Calculated properties

1. SiMe3(NEt2) adsorbed on amorphous SiO2 with 4.1 F per nm², coverage 0.69 per nm², intact: HSE06-D3//r2SCAN+rVV10 (remark: not checked against measurements; one small patch, and a learned potential made the glass; the surface is metastable, as it has a lower form) E_slab+ads − E_slab − E_ads,free -0.76 eV
2. WCl5 on a Si(100)-(2×1) slab whose dimer atoms each carry one F, coverage 0.85 per nm², intact: r2SCAN+rVV10 (remark: not checked against measurements) E_slab+ads − E_slab − E_ads,free -0.68 eV
3. pyridine adsorbed on bare α-Al2O3(0001), coverage 0.73 per nm², intact: HSE06-D3//r2SCAN+rVV10 E_slab+ads − E_slab − E_ads,free -2.13 eV
4. HfCl4 adsorbed on bare β-Mo2N(001), coverage 0.69 per nm², intact: r2SCAN+rVV10 (remark: this method missed its lab check; the surface is metastable, as it has a lower form) E_slab+ads − E_slab − E_ads,free -4.07 eV
5. GeH4 on an a-HfO2 surface with an OH density of 6.7 nm⁻², coverage 0.84 per nm², intact: HSE06-D3//r2SCAN+rVV10 (remark: not checked against measurements; one small patch, and a learned potential made the glass) E_slab+ads − E_slab − E_ads,free -0.53 eV
6. C2H2 on CsCl-type RuSi(110) terminated by both Ru and Si: RPBE//rev-vdW-DF2 (remark: the same calculation in rev-vdW-DF2 missed its lab check) chemisorption or physisorption energy (negative if bound) -1.11 eV, E_f (vs. CH4(g), H2(g)) 3.42 eV
7. (CH3)3CNH2_ads on molybdenum (110): rev-vdW-DF2 (remark: this method missed its lab check) chemisorption or physisorption energy (negative if bound) -1.34 eV, formation energy relative to CH4(g), NH3(g) and H2(g) 1.26 eV
8. CHCCHCHCCH_ads on ruthenium (10-11): optB88-vdW//rev-vdW-DF2 (remark: the same calculation in rev-vdW-DF2 missed its lab check) chemisorption or physisorption energy (negative if bound) -6.36 eV, E_f (vs. CH4(g), H2(g)) 4.88 eV
9. aniline adsorbed on fluorinated anatase TiO2(101), with 5.2 terminal F and 5.2 bridging F per nm², coverage 0.86 per nm², intact: RPBE-D3//r2SCAN+rVV10 (remark: not checked against measurements; its spin isn't that in which it was relaxed; the gap nearly closes, so it's sensitive to the cell and method) E_slab+ads − E_slab − E_ads,free -0.93 eV
10. atomic Cl adsorbed on Al-terminated θ-CuAl2(001) precovered with 5.5 Cl per nm², 1.46 nm² cell: rev-vdW-DF2 (remark: this method missed its lab check on clean surfaces) chemisorption or physisorption energy (negative if bound) -3.43 eV, change in adsorbate binding energy from the clean surface (positive = weakened, negative = strengthened) 0.47 eV
11. Si-terminated hexagonal MoSi2(10-11) with adsorbed C2H2: RPBE//rev-vdW-DF2 (remark: the same calculation in rev-vdW-DF2 missed its lab check) chemisorption or physisorption energy (negative if bound) -2.07 eV, E_f (vs. CH4(g), H2(g)) 2.47 eV
12. CH4* on Al-terminated RuAl(100) precovered by CH3* at 7.4 nm⁻², 1.07 nm² cell: RPBE//rev-vdW-DF2 (remark: the same calculation in rev-vdW-DF2 missed its lab check on clean surfaces) chemisorption or physisorption energy (negative if bound) 0.04 eV, change in adsorbate binding energy from the clean surface (positive = weakened, negative = strengthened) 0.00 eV